Calculated properties

[RPBE + a Boltzmann size-effect model] RuTiP (P-62m), (10-10)-oriented single crystal, current direction [0001], completely diffuse boundary scattering at the surfaces (remark: not checked against measurements; its bulk resistivity comes from a calculation that missed its lab check; the phonons aren't converged; the lattice has imaginary phonons at 295 K in one or more functionals; the mean free path is too short for Boltzmann transport to be reliable): 295 K resistivity of a square nanowire, 5 nm × 5 nm cross-section = 206 μΩ-cm, 295 K resistivity of a square nanowire, 10 nm × 10 nm cross-section = 202 μΩ-cm, 295 K resistivity of a square nanowire, 20 nm × 20 nm cross-section = 200 μΩ-cm